DFT results

Within r2SCAN+rVV10//rev-vdW-DF2, CH₃Br adsorbed on the Si-terminated Mo₅Si₃(110) surface (remark: the same calculation in rev-vdW-DF2 missed its lab check on binding energies) is found to have a free energy of adsorption with harmonic vibrational contributions at 200 °C and 10 Pa of 0.44 eV, a free energy of adsorption with harmonic vibrational contributions at 300 °C and 10 Pa of 0.66 eV and a free energy of adsorption with harmonic vibrational contributions at 400 °C and 10 Pa of 0.88 eV.
An O atom (bonded to 3 In; 2.68 Å from the defect) at interstitial H (charge -1; as H on metal; nearest metals In at 1.8 Å, In at 1.9 Å, In at 2.1 Å, Zn at 3.1 Å and In at 3.4 Å) in amorphous indium zinc oxide with an atomic In:Zn ratio of 5:1 was studied in HSE06 on r2SCAN geometries (remark: such values missed their lab check; a learned potential made the glass; the structure isn't a minimum in HSE06; usually not the lowest form at this charge), where its electric quadrupole coupling constant C_Q of the O-17 nucleus equals 5.49 MHz.
the dissociation of adsorbed Cp into cyclo[CCHCHCHCH]* and H* on the Al/Ru-terminated RuAl(110) surface was studied in harmonic transition-state theory on RPBE//rev-vdW-DF2, where its log10(kf/s⁻¹) at 200 °C equals 8.4, its log10(kf/s⁻¹) at 300 °C equals 9.2, its log10(kf/s⁻¹) at 400 °C equals 9.8 and its log10(k_rev/s⁻¹) at 300 °C, per site at unit coverages equals 8.5.
Within rev-vdW-DF2, the decomposition of adsorbed Zn(acac) to adsorbed Zn and adsorbed acac on the (111) surface of platinum (acac: acetylacetonate) (remark: this method puts whole depositions too far uphill) is found to have a reaction energy for separately adsorbed reactants and products of 0.77 eV.
Within DFT-HSE06, an N dangling bond (backed by two Si) with added F near the interface of Si3N4 on the polar faces of GaN (2.7 Å into the amorphous Si3N4 from interface 1, the Ga face, (0001), of GaN against Si3N4) (remark: one site in one model) is found to have a net spin moment, q = 0 of 0.00 μB, a distance from the F atom to its nearest bonded neighbor, N, in the 0 charge state of 1.420 Å and an IAO atomic charge of F for the defect in charge state 0 of -0.22 e.
Within DFT-HSE06, a Si interstitial paired with a substitutional As impurity in Si (net spin 1 μB at charge 0 and 0 μB at charge -1) (remark: it has rearranged away from the named sites; other motions may carry the capture; one vibration describes it poorly; such barriers missed their lab check, and real ones can be far lower) is found to have an electron capture barrier from Marcus theory (initial charge state 0) of 0.08 eV and a Marcus barrier for hole capture in charge state -1 of 0.88 eV.
Within r2SCAN+rVV10, the etch step (*Ge)GeBr3 + H2O(g) → *GeH + GeBr3(OH)(g) (H2O breaking the last Ge-Ge back bond) on (111) surface of germanium with every outermost atom terminated by a single hydrogen atom (1.25 nm² cell) (remark: this method missed its lab check on barriers; a barrierless path may exist; a lower path may exist) is found to have an E_act (adsorbed reactants → TS) of 2.26 eV, a ΔETS vs. isolated reactants of 1.98 eV, a reverse activation barrier with respect to the adsorbed final state of 1.57 eV and a ΔE_overall (maximum of later-state minus earlier-state energy, incl. desorption) of 2.26 eV.
Ir substituting for Zr in monoclinic ZrO₂ (charge -2, spin 1/2, about C1 symmetry, nucleus: O with 1 Ir at 1.93 Å and 2 Zr at 2.03 to 2.14 Å, 1.93 Å from the atom with the most spin) was studied in r2SCAN on HSE06 geometries (remark: this charge is never the stable one; in a test radical the isotropic part was over 25% off the all-electron value), where its isotropic hyperfine interaction with the oxygen-17 nucleus equals -11.6 MHz and its A_dip(¹⁷O) (A∥ = A_iso + 2A_dip) equals -16.9 MHz.
Zr diffusion by exchange with a vacancy in Pd₂Si in P6̄2m (on Pd's site, paired with a vacancy of Pd) was studied in RPBE on r2SCAN geometries (remark: the same calculation in r2SCAN missed its lab check; the whole cell distorts, so it may depend on the cell's size), where its activation energy for diffusion with a frozen-in vacancy concentration equals 1.19 eV.
Within r2SCAN+rVV10, CaTiO₃ (perovskite, 8 f.u. cell, 3 Nd in place of Ca, 3 Al in place of Ti) (one quasi-random cell, stress-free, space group P1, pseudocubic axes a ≤ b ≤ c) (remark: not checked against measurements) is found to have a cell length a of 3.784 Å, a length of lattice vector b of 3.793 Å, a c of 3.799 Å and a volume per f.u. of 54.53 Å^3.
the first transition state in the aqueous cleavage of the Sn-O bond of SnF3-OSi(OH)3 (a cluster model of a silicate of Sn) by HF with H3O⁺ (3 further explicit waters, etchant at 1 mol/L, its parts already together, a path on which the metal first binds the new group; at this point: Sn-F forms and H transfer) was studied in ωB97M-V/SMD//B3LYP-D4, where its Sn-O WBO (bond to leaving group) equals 0.57, its IAO atomic charge at the Sn centre equals 2.08 e, its leaving O atom charge (IAO) equals -1.03 e and its Wiberg bond index (WBI) for the incipient Sn–F bond equals 0.23.
A Si-on-C antisite paired with a C-on-Si antisite in 4H-SiC (in its lowest form at each charge) was studied in DFT-HSE06 (remark: not checked against measurements), where its formation enthalpy change ΔHf of the defect (q = +1, EF = E_VBM) at -1.5% hydrostatic volumetric strain equals 75 meV, its formation enthalpy change ΔHf of the defect (q = +1, EF = E_VBM) at +1.5% hydrostatic volumetric strain equals -75 meV, its formation energy at -2% (001) biaxial strain relative to the unstrained crystal, charge state +1, Fermi level at the valence band maximum equals 157 meV, its formation energy at +2% (001) biaxial strain relative to the unstrained crystal, charge state +1, Fermi level at the valence band maximum equals -25 meV, its E_form(ε = -1%) − E_form(ε = 0), uniaxial σ ∥ [100], q = +1, EF = EV, lowest-energy orientation equals 10 meV and its E_form(ε = +1%) − E_form(ε = 0), uniaxial σ ∥ [100], q = +1, EF = EV, lowest-energy orientation equals -26 meV.
Within PBEsol on HSE06 geometries, Al on Si's site next to P on Si's site in HfSiO4 in I41/amd (charge -1, spin 1/2, about C1 symmetry, nucleus: Hf with 8 O at 2.10 to 2.27 Å, 3.49 Å from the atom with the most spin) (remark: this charge is never the stable one) is found to have a site spin magnetisation (Voronoi-cell integration) of 0.015 electrons.
Within RPBE//r2SCAN+rVV10, the reaction O-Mn(EtCp)* + H2 → O-MnH* + EtCpH (co-reactant's ligand exchange; following O-H* + Mn(EtCp)2 → O-Mn(EtCp)* + EtCpH; the grafted Mn is bonded to one O and one OH of the surface) on α-cristobalite SiO₂(101) surface with a single-silanol density of 4.9 nm⁻² (1.63 nm² cell) (remark: r2SCAN+rVV10 missed its lab check on barriers) is found to have a barrier height referenced to the adsorbed state of 1.01 eV, an energy of the transition state above the separated reactants of 1.14 eV, an Eb,rev referenced to the adsorbed products of 0.62 eV and a ΔE‡_overall, largest rise from any state to a subsequent one, desorption step included of 1.14 eV.
Within HSE06-D3(BJ) on r2SCAN+rVV10 geometries, one C atom on free-standing monolayer 1H-MoS₂ with a double S vacancy spanning both faces at minimum separation (at the transition state for passing through) is found to have a computed Γ-point energy gap Eg in a supercell with 79 sheet atoms of 1.53 eV.
initially clean MgO(100) after S-for-O substitution at 11.4 nm⁻² (1.41 nm² cell) was studied in r2SCAN+rVV10 (remark: a rebuilt layer, which a real surface needn't reach; the slab may be too thin), where its valence band maximum of the slab's upper half relative to vacuum equals -7.03 eV and its LUMO energy of the top half of the slab with respect to the vacuum level equals -3.12 eV.
Within HSE06 ΔSCF on r2SCAN+rVV10 geometries, a surface Hf atom (bonded to 3 O and 4 F, and to N of the adsorbate; 2.1 Å below the adsorbate-free surface's top heavy atom) beside intact adsorbed NH3 on fluorinated (1̄11) facet of m-HfO₂ (θ_F = 18.3 nm⁻²) (coverage 0.76 per nm²) (remark: its lab check passed, but had no case like this; the surface is metastable, as it has a lower form; a bond of the surface opens; less sure for a transition metal in a compound) is found to have a hafnium 4f7/2 core-electron binding energy shift (ΔCEBE) from the same level in the substrate of 1.05 eV.
Within HISS, W_Ga-F complex near the a-HfO₂/a-InGaZnO₄ interface (6.1 Å into the amorphous InGaZnO4 from interface 1) (remark: one site in one model; includes a wider rearrangement of the stack; an unsure charge correction; not checked against measurements) is found to have a binding energy with respect to atomic F (positive = exothermic binding) at EF = EV of amorphous InGaZnO₄ of 0.32 eV, a binding energy Eb referenced to an isolated F atom, positive for a bound state, for the Fermi level at the middle of the amorphous InGaZnO₄ band gap of 2.10 eV and an energy released on binding a free F atom, with the Fermi level at the conduction-band minimum of amorphous InGaZnO₄ of 3.87 eV.
AlClF(ads) → AlF(ads) + Cl(ads) on Al-terminated Ni₂Al₃(101̄1) was studied in optB88-vdW//rev-vdW-DF2 (remark: this method puts whole depositions too far uphill), where its reaction energy for separately adsorbed reactants and products equals -0.38 eV.
Interstitial Ta in Si2CN4 in Aea2 was studied in DFT-HSE06 (remark: a lower state may be missing; a further charge may be stable; the carriers may be the host's own; a charge may not be stable; this method missed its lab check), where its lowest value of q among the stable charge states equals -3 e.
SiHI₂(ads) → SiHI(ads) + I(ads) on HfSi(210) (Si termination, b < c < a setting) was studied in harmonic transition-state theory on r2SCAN+rVV10//rev-vdW-DF2 (remark: the same calculation in rev-vdW-DF2 missed its lab check on barriers; an adsorbate has partly split), where its log10(kf/s⁻¹) at 200 °C equals 11.2, its log10(kf/s⁻¹) at 300 °C equals 11.4 and its log10(kf/s⁻¹) at 400 °C equals 11.5.
magnesium- and hafnium-codoped wurtzite AlN, with 8.33% and 8.33% of cation sites occupied, respectively ((0001) film at -2% biaxial strain, one quasi-random Al40Mg4Hf4N48 cell, lowest unconstrained path found for polarization reversal in 48 formula units) was studied in DFT-PBEsol (remark: not checked against measurements), where its polarization switching barrier equals 91.6 meV per formula unit.
A Ga atom (bonded to 5 O; 2.55 Å from the defect) at an O vacancy holding one H (charge +1; as H on metal; the missing O was bonded to 1 In, 1 Ga and 2 Zn; nearest metals In at 2.0 Å, Zn at 2.1 Å, Zn at 2.3 Å, Ga at 2.5 Å and In at 3.6 Å) in non-crystalline In–Ga–Zn oxide with [In]:[Ga]:[Zn] = 3:2:1 was studied in DFT-r2SCAN (remark: such values missed their lab check; a learned potential made the glass; includes a lasting rearrangement of the glass), where its quadrupole interaction constant C_Q of the ⁷¹Ga nucleus equals -14.6 MHz and its asymmetry ηQ of the quadrupole coupling tensor equals 0.36.
Within DFT-PBEsol, B interface diffusion at the W(110) ∥ TiN(111) CSL interface (N termination) (matched at 14:13 surface cells, rotated by 0.8°, TiN strained by 0.8% and -2.2%) (remark: the same calculation in r2SCAN missed its lab check; an idealized interface) is found to have a Q = E_f + Em along [1̄11] (E_f = 0 if no defect must form) of 2.73 eV, a Q = E_f + Em along [11̄2] (E_f = 0 if no defect must form) of 2.73 eV, a minimum activation energy over directions, referenced to bulk diffusion of 1.13 eV and an activation energy of the triple product sδD_gb minus that of bulk diffusion (easiest direction) of -0.80 eV.
Within DFT-PBEsol, Al-substituted Pbca HfO₂ (antipolar orthorhombic), Al/(all cations) = 12.5%, compensating O vacancy site fraction = 3.12% (clamped to the polar phase's (001) plane at 0% biaxial strain, in its own lowest orientation, one quasi-random Hf28Al4O62 cell) (remark: not checked against measurements) is found to have a shortest lattice parameter of the pseudocubic cell of 4.976 Å, an intermediate pseudocubic lattice parameter of 4.985 Å and a longest pseudocubic lattice constant of 5.243 Å.
Fe on Y's site in cubic Y2O3 in Ia-3 (charge +1, spin 2, on the Y site with 6 O at a mean 2.28 Å, about Ci symmetry, nucleus: Y with 6 O at 2.25 to 2.43 Å, 3.48 Å from the atom with the most spin, mean of 2 alike) was studied in r2SCAN on HSE06 geometries (remark: hardly checked against measurements for such a metal; the isotropic part lacks core polarization), where its ⁸⁹Y isotropic hyperfine coupling constant equals -1.14 MHz and its ⁸⁹Y dipolar hyperfine coupling constant T (A∥ = A_iso + 2T) equals -0.19 MHz.
gaseous SbCl(OSiMe3) (name: chloro(trimethylsiloxo)antimony) was studied in ωB97M-V//ωB97X-D3(BJ) (remark: not checked against measurements), where its adiabatic electron affinity equals 1.56 eV.
Within DFT-HSE06, Mn on Ga's site next to interstitial N in wurtzite GaN in P63mc (charge -1, spin 2, about Cs symmetry, nucleus: Ga with 4 N at 1.85 to 1.94 Å, 3.36 Å from the atom with the most spin, mean of 2 alike) (remark: the isotropic part lacks core polarization) is found to have a smallest-magnitude principal value of the ⁶⁹Ga hyperfine tensor of 12.5 MHz, an intermediate-magnitude principal value of the ⁶⁹Ga hyperfine tensor of 13.4 MHz and a gallium-69 hyperfine parameter along the principal axis of strongest coupling of 16.0 MHz.
Off-center Cl on Al's site in Al8Mo3 in C2/m (the 4i Al site whose nearest neighbor is Al at 2.65 Å, cell with β = 101°) was studied in DFT-r2SCAN (remark: not checked against measurements), where its ΔEf relative to the most stable Cl site (Al-rich limit set by E_f = 0 for a native defect) equals 3.11 eV, its ΔEf relative to the most stable Cl site (Mo-rich limit set by E_f = 0 for a native defect) equals 0.59 eV and its ΔEf relative to the most stable Cl site (midpoint chemical potentials) equals 1.20 eV.
Within DFT-r2SCAN, S diffusion along the Σ5 (310)[001] symmetric tilt grain boundary in fcc Au (remark: this method missed its lab check; may depend on the cell's width) is found to have a Q = E_f + Em along [13̄0] (E_f = 0 if no defect must form) of 0.71 eV, a minimum activation energy over directions, referenced to bulk diffusion of -0.02 eV and an activation energy of the triple product sδD_gb minus that of bulk diffusion (easiest direction) of -0.82 eV.
the reaction H2* → 2 H* on Mo(110) precovered with 12.5 NH per nm² (1.12 nm² cell) was studied in RPBE//rev-vdW-DF2 (remark: it binds differently on the clean surface), where its change in transition-state energy from the clean surface, with both energies relative to the gas equals 0.39 eV.
AlSb (F-43m) at a substitutional Zn doping level of 5.4×10²⁰ cm⁻³ (Al-site dopant fraction x = 3.12%) (periodic array of neutral dopants, at the undoped r2SCAN+rVV10 lattice, no spin-orbit coupling) was studied in TASK on r2SCAN geometries (remark: the same calculation in HSE06 missed its lab check), where its optical effective mass m*_opt (undoped host, rigid bands, same hole concentration) equals 0.409 mₑ and its unscreened plasma frequency ħω_p (rigid-band model of the undoped host, same hole density) equals 1.34 eV.